Calculated properties

According to HSE06, an H interstitial near the Al₂O₃/Al₀.₂₅Ga₀.₇₅N(0001) interface (4.6 Å into amorphous Al₂O₃ from interface 2, N face (0001̄) of Al₀.₂₅Ga₀.₇₅N against Al₂O₃, bonded to 1 O at charge +1 and to 2 Al at charge -1) (remark: one site in one model; one charge is only metastable; its depth differs with its charge; this method missed its lab check; includes rebonding) has a ΔQ (+1/0) of 3.9 amu^½ Å. According to RPBE//rev-vdW-DF2, Al(C₂H₅)(CH₃O)* → Al(C₂H₅)* + CH₃O* on D0₂₃ ZrAl₃(110) (Al-terminated) has an E_a from the adsorbed reactant of 0.66 eV. At the r2SCAN level, the Zn-La pair (Zn_Al–La_Al) in α-aluminum oxide (R3̄c, No. 167) (global-minimum configuration found for each charge state) (remark: not checked against measurements) shows a (0/1-) CTL above the VBM of 1.09 eV, a dε(0/-1)/dP, referenced to the VBM of 5 meV/GPa and a d[E_C − ε(0/-1)]/dP of 44 meV/GPa. According to ωB97M-V/SMD//B3LYP-D4, the first intermediate in the aqueous cleavage of the Si-O bond of SiF3-OSi(OH)3 (a cluster model of SiO2) by F⁻ (6 further explicit waters, etchant at 1 mol/L, associative path; at this point: adduct) has a Wiberg bond order (WBO) of the silicon–oxygen bond to the leaving group of 0.70, an IAO partial charge of the central Si of 2.05 e and an IAO partial charge of the leaving oxygen atom of -1.03 e. According to harmonic transition-state theory on rev-vdW-DF2, detachment of the CCHCHCHCH ring from Ir(cyclo[CCHCHCHCH])* on Ir(100), with both the ring and Ir remaining adsorbed (remark: this method missed its lab check on barriers) has a 300 °C reverse rate constant per site at unit coverages, log10(k/s⁻¹) of 10.3. At the HSE06 on r²SCAN geometries level, an O atom (bonded to 1 In and 3 Ga; to 1 In and 2 Ga without the defect; 3.77 Å from the defect) at interstitial H (charge -1; as a hydroxyl; nearest metals Ga at 2.3 Å, In at 2.5 Å, In at 2.5 Å, In at 2.8 Å and Ga at 3.1 Å) in amorphous InGaO_x (In/Ga = 1/2) (remark: such values missed their lab check; a learned potential made the glass; metals trap two of the electrons, and in HSE06 such forms are almost never as stable as charge +1; includes a lasting rearrangement of the glass) shows a nuclear quadrupole coupling constant C_Q of ¹⁷O of -2.04 MHz. At the PBEsol ΔSCF on r²SCAN+rVV10 geometries level, a C atom (in C4H10NSi; bonded to 2 H and Si, and to 3 Ti of the surface) of reacted SiMe2(NMe2)2 (split into C4H10NSi (on Ti), 2 × H (on Ti) and C2H6N (on Ti)) on pristine Ti(0001) (adsorption density 0.84 nm⁻²) (remark: not checked against measurements; other products may be lower) shows a C 1s CLS (reference: C bonded to 3 H and Si in gaseous BDMADMS, adsorbate-free surface WF added) of -1.26 eV. According to PBE0-D3(BJ)/SMD//B3LYP-D4, HF₂⁻-induced rupture of the Ge–Ge bond in the model germanium cluster Ge(GeH₃)₂(OH)-GeH₃ in water with NH₄⁺ present (direct mechanism with no adduct intermediate, 3 additional explicit waters, preformed etchant complex at 1 mol/L) (remark: this method missed its lab check) has a Gibbs free energy of the reactant complex relative to the separated reactants at 25 °C of 13.0 kJ mol⁻¹, a Gibbs energy of activation Δ‡G at 25 °C for step 1 (germanium–fluorine bond formation, germanium–germanium bond cleavage and hydrogen transfer) referenced to the separated reactants of 130.2 kJ mol⁻¹, a G_rel of the intermediate after bond scission and attachment of a new group to the center (25 °C, reference: separated reactants) of 117.6 kJ mol⁻¹, a Gibbs free energy change from the isolated reactants to the second transition state (involving 2 H transfers) at 25 °C of 127.3 kJ mol⁻¹ and a ΔG(separated reactants → product complex) at 25 °C of 28.6 kJ mol⁻¹. According to HSE06-D3(BJ)//r²SCAN+rVV10, the reaction O-H* + Zr(OMe)4 → O-Zr(OMe)3* + MeOH (first ligand exchange) on monoclinic ZrO₂(1̄11) bearing 4.5 bridging OH per nm² (hydroxylated) (lateral cell size 1.33 nm²) (remark: not checked against measurements) has an overall reaction energy ΔE (isolated reactants → isolated products) of -3.07 eV, a pre-desorption reaction energy E_rxn (vs. separated reactants) of -3.66 eV and a volatile by-product desorption energy of 0.59 eV. At the r²SCAN+rVV10 level, the reaction Si-O + H2 → Si-H + H-O of one molecule with one Si-O bond in densified non-crystalline SiO₂ (after reaction, site: 1.65 Å Si–O bond selected for low product energy, Si coordinated by 4 O, leaving O by 2 Si, angle to the bond 124°) (remark: the glass is a bond-switching model) shows a Bader charge on the attacked Si atom of 3.12 e, a Bader charge q(O) of the leaving atom of -1.47 e, a Bader charge on the attacking H atom of the molecule of -0.66 e and a net Bader charge on the transferring H of 0.66 e. At the r²SCAN+rVV10 level, the band of the symmetric Mo-O stretch of O bonded to Mo and Ni (one mode per cell) at the reacting site after the step MoO2Cl2 → MoO2Cl* + Cl* on bare Ni(111) surface (A_cell = 0.8 nm²) (remark: the product may have lower forms) shows an average length of the bonds undergoing the stretching vibration of 1.755 Å and a Cartesian interatomic force constant along the bond of 32.8 eV/Å². At the r²SCAN on r²SCAN+rVV10 geometries level, a C atom (bonded to 2 H, and to Si and Ge of the surface) of intact adsorbed CH2 on H-terminated Si₀.₅Ge₀.₅(100)-(2×1) (one H per dimer atom) (adsorption density 0.82 nm⁻²) (remark: one random arrangement of the alloy; partly dissociated, with a bond stretched by over 18%; at best metastable, as a reacted form is lower; a bond of the surface opens) shows a Bader atomic charge q(C) in the electronic ground state of -1.01 e, a Bader charge on core-ionised C, counting the hole's positive charge of -1.49 e and an adsorbate Bader electron gain in the core-hole state (overstates charge transfer) of 0.60. According to rev-vdW-DF2, the band of the Zn-O stretch of O bonded to Ga and Zn (mixed with the Ga-O stretch of O bonded to Ga and Zn; one mode per cell) at the reacting site after the step O-H* + O-ZnEt* → (O)2Zn* + C2H6 (earlier: ZnEt2 binds at O-H and loses Et as C2H6) on amorphous InGaZnO₄ slab bearing 6.9 OH per square nanometer of surface (A_cell = 1.2 nm²) (remark: not checked against measurements; one small patch, and a learned potential made the glass; the product may have lower forms) has an infrared intensity I_⊥ (per cell, field perpendicular to the surface plane) of 3.6 km/mol. According to r²SCAN on r²SCAN+rVV10 geometries, the reaction Si-N + HBr → Si-Br + H-N of one molecule with one Si-N bond in amorphous SiBCN with 8% H (modelled as Si28B24N54C8H10) (at one 1.67 Å bond picked as typical, with the attacked Si bonded to 3 N and 1 C, and the leaving N to 3 Si at angles of 124° and 140° to the bond) (remark: not checked against measurements; the glass is a bond-switching model; other bonds change too; this glass's gap and easiest reactions may be those of defects) has a pre-reactive complex energy relative to the separated reactants (free molecule and empty glass) of 7.05 eV. According to HSE06 on r²SCAN geometries, an O atom (bonded to 2 Ga and 1 Zn at 1.82 to 1.97 Å) in amorphous GaZnO_x (Ga/Zn = 1/1) (pristine structure from quench run 6) (remark: such values missed their lab check; a learned potential made the glass) has a nuclear quadrupole coupling constant C_Q of ¹⁷O of 4.68 MHz. At the r2SCAN level, N diffusion in bulk fcc Ag (remark: this method missed its lab check) shows a sum of migration energy and any defect formation energy of 0.63 eV. At the HISS level, the H interstitial near the interfaces of a ZrO₂/SiO₂/Si(001) gate stack (0.7 Å on the SiO₂ side of interface 2, the first interface of SiO₂ with ZrO₂, bonds to 1 O (q = +1), to 2 Zr (q = -1)) (remark: one site in one model; the H stays a proton, with its electrons on the stack's own atoms; its depth differs with its charge; the same calculation in HSE06 missed its lab check) shows a disproportionation energy U_eff for 2 D^q → D^(q+1) + D^(q−1), q = 0 of -1.59 eV. According to DD-PBE0 on HSE06 geometries, the Fe-Cd pair (Fe_Ga–Cd_Ga) in gallium(III) nitride (charge 0, spin 2, about C1 symmetry, nucleus: Ga with 4 N at 1.93 to 1.97 Å, 3.19 Å from the atom with the most spin) (remark: the isotropic part lacks core polarization) has a ⁶⁹Ga isotropic hyperfine coupling of 13.2 MHz and a dipolar hyperfine coupling T(⁶⁹Ga) (A∥ = A_iso + 2T) of 1.39 MHz. At the LC-ωPBE-D3(BJ)/SMD//B3LYP-D4 level, the aqueous cleavage of the Ge-Si bond of GeH2-Si on an edge of a ten-atom cage cut from silicon and capped with H, as on a (100) face, with Si elsewhere (a cluster model of SiGe) by water (3 further explicit waters, in pure water, direct path with no adduct) (remark: this method missed its lab check; in ωB97M-V/SMD it lies below a neighboring minimum, so is no barrier from that side) shows a relative free energy of the second transition structure (H transfer) at 25 °C, with the sum of the isolated reactants set to zero of 170.5 kJ mol⁻¹. According to HSE06 on r²SCAN geometries, an O atom (bonded to 4 In; 3.54 Å from the defect) at interstitial H (charge -1; as a hydroxyl; nearest metals Zn at 2.4 Å, Zn at 2.5 Å, Zn at 2.6 Å, Zn at 2.8 Å and In at 3.3 Å) in amorphous InZnO_x (In/Zn = 1/1) (remark: such values missed their lab check; a learned potential made the glass; it may ionize in a larger cell; metals trap two of the electrons, and in HSE06 such forms are almost never as stable as charge +1) has a nuclear quadrupole coupling constant C_Q of ¹⁷O of 2.89 MHz. According to r2SCAN, the recoil ejection of HfCl from the surface of reconstructed clean m-HfO₂(001) surface, subsequently with O exchanged for 2 Cl (5.7 per nm²) (outward normal recoil direction for the entire HfCl unit, held by 2 Hf-O and 3 Hf-Cl bonds to the surface, Hf 2.26 Å below the uppermost atom, 1.06 nm² slab at 0 K) (remark: not checked against measurements) has a frozen-fragment dissociation energy for loss of neutral HfCl of 17.61 eV. According to ωB97M-V//ωB97X-D3(BJ), the gas-phase dissociation Ge(dmae)2⁻ (rearranged) → Ge(dmae) + dmae⁻ (dmae: 2-dimethylaminoethoxo) (remark: not checked against measurements; the ion is at best metastable) has a 0 K dissociation energy of 1.79 eV. According to r²SCAN ΔSCF on HSE06 geometries, an added Cl atom (bonded to 1 Si at 2.01 Å; 4.9 Å into the amorphous SiO2 from the interface) at a Si dangling bond (backed by three O) with added Cl (charge 0; 4.6 Å into the amorphous SiO2 from the interface) in a stack of SiO₂/Si(110) (remark: atoms' shifts narrowly missed their lab check; one small model of the interface) has a Cl 2p3/2 BE (vs. Si VBM, calibrated to one measured peak) of 199.45 eV. At the DD-PBE0 on HSE06 geometries level, substitutional vanadium on the Si site adjacent to substitutional S on the C site in 4H-silicon carbide (4H polytype, charge +1, spin 1, on the quasi-cubic site of C and the quasi-cubic site of Si, about C3v symmetry, nucleus: S with 3 Si at 2.18 Å and 1 V at 2.31 Å, part of the defect, 2.31 Å from the atom with the most spin) shows an e²Qq/h of ³³S of 7.10 MHz and an integrated spin magnetization in the atom's Voronoi volume of 0.040 electrons.